DFT results

rev-vdW-DF2 predicts that HgCl [I4/mmm, #139] has a compression modulus of 21 GPa. As measured, it has a bulk modulus of 20.83 GPa (tetragonal, 298 K, adiabatic, Hill average of single-crystal constants, Brillouin scattering elastic constants).
LDA gives c-Si a compression modulus of 97 GPa. In the lab, Si (Fd-3m) shows a bulk modulus of 97.83 GPa (diamond, single crystal, from stiffness constants).
LDA gives MgBr2 [R-3m, #166] a compression modulus of 25 GPa.
r²SCAN predicts that cubic PbMoO3 has a compression modulus of 208 GPa.
r²SCAN gives AuCu3-type ScPd3 a compression modulus of 161 GPa.
GGA-PBE gives rutile SnO2 [P4_2/mnm, #136] a compression modulus of 154 GPa. Measurements on it find a bulk modulus of 212.3 GPa (adiabatic).
r²SCAN predicts that Ge3Si [P-4m2] has a compression modulus of 79 GPa.
r²SCAN gives face-centered cubic Au a compression modulus of 155 GPa. When it is measured, the bulk modulus is 167 GPa (fcc, 298 K).
PET-OMAD-S (machine-learned potential) gives In2SbP [P-4m2, #115] a compression modulus of 51 GPa.
PBE+D3 gives AgBr [Fm-3m, #225] (with the lattice vectors of AgCl) a compression modulus of 83 GPa. In experiments on unstrained AgBr (rock salt, Fm-3m), the bulk modulus is 40.5 GPa (single crystal, 300 K, adiabatic, from single-crystal elastic constants, ultrasonic pulse).
MACE-MPA-0 (machine-learned potential) predicts that Ru2MnSn [Fm-3m, #225] (remark: not the ground state) has a compression modulus of 206 GPa.
SevenNet-0 (machine-learned potential) predicts that AgCuSn2 [P-3m1, #164] has a compression modulus of 63 GPa.
GGA-PBE predicts that GaBP2 [P-4m2, #115] (with the lattice vectors of InBP2) has a compression modulus of 59 GPa.
GGA-PBE predicts that Hg2ZnCd3SSe5 [P3m1, #156] has a compression modulus of 46 GPa.
PET-MAD-S 1.6 (machine-learned potential) gives InAuSb2 [R3m] a compression modulus of 52 GPa.
PET-OMat-S (machine-learned potential) gives Nb4TaN5 [R-3m] a compression modulus of 274 GPa.
GGA-PBEsol gives Li2CuBr3 [P-3m1, #164] a compression modulus of 38 GPa.
PBE+D3(BJ) predicts that In4TeSeS2 [P3m1, #156] has a compression modulus of 27 GPa.
GGA-PBEsol predicts that rutile GeO2 has a compression modulus of 231 GPa. As measured, it has a bulk modulus of 265 GPa (rutile).
r2SCAN+rVV10 gives Al3PAs2 [I-4m2, #119] (with the lattice vectors of Ga3PAs2) a compression modulus of 86 GPa.
vdW-DF-cx predicts that CdZnTe2 [P3m1] has a compression modulus of 46 GPa.
PET-OMAD-S (machine-learned potential) gives Al2NP [R3m, #160] a compression modulus of 115 GPa.
MACE-MPA-0 (machine-learned potential) predicts that Ge2Si3C3Sn2 [P3m1, #156] has a compression modulus of 103 GPa.
EAM (force field) gives Ti2TaCo3 [Cm, #8] a compression modulus of 146 GPa.